First-principles data

When HgNdMgNa [F-43m] (+2% uniaxial strain along [001], other dimensions held) is calculated with DFT-PBE (remark: not the ground state), the D(E) averaged from about 0.2 eV below to about 0.2 eV above E_F is 4.780 states/eV per atom, the mean magnitude of the group velocity on the Fermi surface is 0.650 10⁵ m/s, the spin polarization P close to the Fermi level is 79.19 % and the largest local magnetic moment (spin contribution) is 3.495 Bohr magnetons. We ran WC on Ru2GeSi [Pmn21] (on the lattice of Ni2GeSi) and found that its D(E) averaged from about 0.2 eV below to about 0.2 eV above E_F is 0.777 states/eV per atom. When fluorite-type Sn2Pt [Fm-3m] is calculated with DFT (LDA), the D(E) averaged from about 0.2 eV below to about 0.2 eV above E_F is 0.371 states/eV per atom and the mean magnitude of the group velocity on the Fermi surface is 8.799 10⁵ m/s. We ran SCAN on Fe4Zr3Sb2 [P-62m] (+4.5% uniaxial strain along [11-20]) (remark: doubtful: the average over energy may be far from the value at the Fermi level itself, and can even change the other way) and found that its D(E) averaged from about 0.2 eV below to about 0.2 eV above E_F is 0.757 states/eV per atom. When AlB2-type VB2 [P6/mmm] is calculated with BLYP, the D(E) averaged from about 0.2 eV below to about 0.2 eV above E_F is 0.458 states/eV per atom and the mean magnitude of the group velocity on the Fermi surface is 4.456 10⁵ m/s. We ran DFT-PBEsol on a sheet of TiVO4 (+1.5% uniaxial strain in its plane, at right angles to a shortest lattice vector) and found that its D(E) averaged from about 0.2 eV below to about 0.2 eV above E_F is 0.525 states/eV per atom, its spin polarization P close to the Fermi level is 99.77 %, its largest local magnetic moment (spin contribution) is 0.942 Bohr magnetons, its ΔE vs. the undeformed cell is 2.213 meV/atom and its uniaxial membrane stress (negative in compression) is 2.082 N/m. When HfTa2NbC4 [Cmmm] (+3% uniaxial strain along [100]) is calculated with DFT (LDA), the D(E) averaged from about 0.2 eV below to about 0.2 eV above E_F is 0.308 states/eV per atom. We ran DFT-r2SCAN on delta-NbN and found that its D(E) averaged from about 0.2 eV below to about 0.2 eV above E_F is 0.432 states/eV per atom and its mean magnitude of the group velocity on the Fermi surface is 8.993 10⁵ m/s. We ran optB88-vdW on MoReS2Se2 [P3m1] and found that its D(E) averaged from about 0.2 eV below to about 0.2 eV above E_F is 0.487 states/eV per atom. When L12 PtNi3 [Pm-3m] is calculated with DFT-PBEsol, the D(E) averaged from about 0.2 eV below to about 0.2 eV above E_F is 1.627 states/eV per atom, the spin polarization P close to the Fermi level is -64.31 %, the shear modulus (VRH average) is 102.5 GPa, the aggregate Young's modulus Y (VRH) is 268.6 GPa, the C11 is 320.2 GPa and the C12 is 194.7 GPa. We ran DFT-PBE on OsPbAs2 [R3m] (at 4 GPa) and found that its D(E) averaged from about 0.2 eV below to about 0.2 eV above E_F is 0.708 states/eV per atom and its mean magnitude of the group velocity on the Fermi surface is 4.333 10⁵ m/s. When ZrMoSiN [R3m] is calculated with DFT-r2SCAN, the D(E) averaged from about 0.2 eV below to about 0.2 eV above E_F is 0.694 states/eV per atom and the mean magnitude of the group velocity on the Fermi surface is 3.130 10⁵ m/s. When TiZrN2 [R-3m] is calculated with WC, the D(E) averaged from about 0.2 eV below to about 0.2 eV above E_F is 0.388 states/eV per atom and the mean magnitude of the group velocity on the Fermi surface is 6.859 10⁵ m/s. We ran DFT-PBEsol on Ru4Mn2NbTa [R-3m] (-3% biaxial strain in the (0001) plane) and found that its D(E) averaged from about 0.2 eV below to about 0.2 eV above E_F is 0.749 states/eV per atom, its spin polarization P close to the Fermi level is 68.48 % and its largest local magnetic moment (spin contribution) is 3.389 Bohr magnetons. We ran DFT-PBEsol on Pd3Ti3GeSi2 [P-62m] (-2.4% biaxial strain in the (0001) plane) and found that its D(E) averaged from about 0.2 eV below to about 0.2 eV above E_F is 0.579 states/eV per atom and its avg. in-plane stress (+ = tension) is -6.622 GPa. When CuGe2TiO5 [P3m1] is calculated with rev-vdW-DF2 (remark: doubtful), the D(E) averaged from about 0.2 eV below to about 0.2 eV above E_F is 0.295 states/eV per atom. When Rh4SbAs [R-3m] is calculated with DFT-PBEsol, the D(E) averaged from about 0.2 eV below to about 0.2 eV above E_F is 0.390 states/eV per atom. When Mg3Sb2As2P2 [Cmm2] (+1% uniaxial strain along [010]) is calculated with DFT (LDA), the D(E) averaged from about 0.2 eV below to about 0.2 eV above E_F is 0.241 states/eV per atom. When PbSi3C3Sn [Pmm2] is calculated with DFT-PBEsol, the D(E) averaged from about 0.2 eV below to about 0.2 eV above E_F is 0.164 states/eV per atom. When delta-WN is calculated with DFT-PBEsol, the D(E) averaged from about 0.2 eV below to about 0.2 eV above E_F is 0.488 states/eV per atom, the mean magnitude of the group velocity on the Fermi surface is 7.375 10⁵ m/s and the ΔE relative to the NiAs-type structure is 109.7 meV/atom. We ran revPBE on Sn4InPdY2 [P4/mmm] and found that its D(E) averaged from about 0.2 eV below to about 0.2 eV above E_F is 0.478 states/eV per atom. We ran DFT-PBE on Hf3BaO6 [P4/mmm] (on the lattice of BaTi3O6) and found that its D(E) averaged from about 0.2 eV below to about 0.2 eV above E_F is 0.457 states/eV per atom. We ran SCAN on Ti3ZrSi4 [Pmm2] and found that its D(E) averaged from about 0.2 eV below to about 0.2 eV above E_F is 0.428 states/eV per atom. When Al3NSb2 [P3m1] (on the lattice of Al3NAs2) is calculated with DFT-PBE, the D(E) averaged from about 0.2 eV below to about 0.2 eV above E_F is 0.325 states/eV per atom. We ran optB88-vdW on tetragonal Fe2BaAs2 (+1.6% uniaxial strain along [001], other dimensions held) and found that its D(E) averaged from about 0.2 eV below to about 0.2 eV above E_F is 0.635 states/eV per atom. When MoWNb [Fmm2] is calculated with DFT-PBEsol, the D(E) averaged from about 0.2 eV below to about 0.2 eV above E_F is 0.485 states/eV per atom and the mean magnitude of the group velocity on the Fermi surface is 8.062 10⁵ m/s. When MoSiC2 [P63mc] is calculated with DFT-r2SCAN, the D(E) averaged from about 0.2 eV below to about 0.2 eV above E_F is 0.319 states/eV per atom. When NbWS2Se2 [P3m1] is calculated with r²SCAN+rVV10, the D(E) averaged from about 0.2 eV below to about 0.2 eV above E_F is 0.444 states/eV per atom. When WNbSi4 [C2/m] (-1% biaxial strain in the (001) plane) is calculated with DFT-r2SCAN, the D(E) averaged from about 0.2 eV below to about 0.2 eV above E_F is 0.248 states/eV per atom, the ΔE vs. the undeformed cell is 4.141 meV/atom and the avg. in-plane stress (+ = tension) is -4.633 GPa. When OsNbLi2O6 [R3] is calculated with DFT-PBEsol, the D(E) averaged from about 0.2 eV below to about 0.2 eV above E_F is 0.411 states/eV per atom, the spin polarization P close to the Fermi level is 45.14 % and the largest local magnetic moment (spin contribution) is 1.406 Bohr magnetons. When TaNbN [P4/nmm] (+1.6% uniaxial strain along [110]) is calculated with DFT-PBEsol, the D(E) averaged from about 0.2 eV below to about 0.2 eV above E_F is 0.522 states/eV per atom, the ΔE vs. the undeformed cell is 3.718 meV/atom and the applied uniaxial stress (σ > 0 for tension) is 5.897 GPa. We ran DFT (LDA) on SnPbAs2 [P-6m2] (on the lattice of PbSnSb2) (remark: doubtful) and found that its D(E) averaged from about 0.2 eV below to about 0.2 eV above E_F is 0.414 states/eV per atom.